BeSi2S [R3m], (11-26) surface | DFT (r2SCAN) (remark: may be polar) | surface energy per unit area: 1.04 J m-2
(100)-oriented monoclinic NaGeTe2 surface [P2/c, No. 13] | r²SCAN+rVV10 | surface energy per unit area: 0.25 J m-2
(150)-oriented orthorhombic W4Ta5B2 surface [Cmmm, No. 65] | DFT (r2SCAN) | surface energy per unit area: 3.63 J m-2
(203)-oriented monoclinic Ta3SeS8 surface [P2_1/m, No. 11] | r²SCAN+D3 | surface energy per unit area: 0.28 J m-2
(11-20)-oriented rhombohedral NbBiBa2O6 surface [R-3, No. 148] | DFT (r2SCAN) (remark: may be polar) | surface energy per unit area: 1.10 J m-2
(102)-oriented triclinic Sm2Hg2W3O16S surface [P1, No. 1] | r²SCAN+rVV10 | surface energy per unit area: 0.56 J m-2
(10-10)-oriented hexagonal NbZrN2 surface [P6_3/mmc, No. 194] | DFT (r2SCAN) | surface energy per unit area: 1.90 J m-2
(10-14)-oriented rhombohedral Mg4Se3S surface [R3m, No. 160] | r²SCAN+rVV10 | surface energy per unit area: 0.71 J m-2